Calculated properties

Within PBEsol+DMFT, the (010) facet of Rb2PdPtO4 in Amm2, no. 38 (4.9 Å film) is found to have a largest long-lived d-shell local moment in the paramagnetic state of 0.059 μ_B, a largest instantaneous d-shell magnetic moment of 0.905 μ_B and a quasiparticle mass enhancement of 1.008.
Within DFT-HSE06, the (010) facet of Th2Al2C3 in Pnnm, no. 58 (17.3 Å film) is found to have a calculated Eg of 0.0 eV.
Within r²SCAN+D3(BJ), the (11-20) facet of C40 VSi2 in P6_222, no. 180 (7.5 Å film) is found to have a work function Φ of 4.4 eV. Experimentally, VSi2 (P6222) has a work function of 3.2 eV (298 K).
Within DFT-r2SCAN, a (100)-oriented slab of Y2Ni2Sn (about 7 Å thick (on the ordered crystal's own axes), with Cu for the outermost Ni) is found to have an average DOS within approximately ±0.2 eV of the Fermi level of 0.537 states/eV per atom.
Within HSE06+D3, a nanosheet of orthorhombic SiAs2 (2 layers) is found to have an electron affinity χ of 3.7 eV.
Neutral antisite niobium on the molybdenum sublattice (Nb_Mo) in Hf2NbMo3 in R-3m, no. 166 (24-atom cell, from the pure elements) was studied in MACE-MPA-0 (machine-learned potential), where its ΔEf equals 0.3 eV.
Ti2WGa2 in P4/mbm, no. 127 was studied in DFT-PBEsol, where its average DOS within approximately ±0.4 eV of the Fermi level equals 0.651 states/eV per atom.
Rb2TcCl2I4 in C2/m, no. 12 was studied in MACE-MPA-0 (machine-learned potential), where its volume equals 40 Å³/atom.
The (11-20) facet of CdS in R3m, no. 160 (6.2 Å film) was studied in HSEsol, where its calculated Eg equals 2.8 eV. As measured, bulk CdS (phase not stated) has a band gap of 2.43 eV (298 K, direct, bulk value).
Within r²SCAN+rVV10, Ti2Fe3As2 in R3m, no. 160 is found to have an E_f of -0.4 eV per atom.
The (100) facet of FrNa2P in Pmmn, no. 59 (7.4 Å film) was studied in DFT-HSE06, where its electron affinity χ equals 2.6 eV.
Within DFT-r2SCAN, neutral antisite palladium on the gallium sublattice (Pd_Ga) in Pd4GaAl3 in R3, no. 146 (32-atom cell) is found to have an average DOS within approximately ±0.4 eV of the Fermi level of 0.344 states/eV per atom.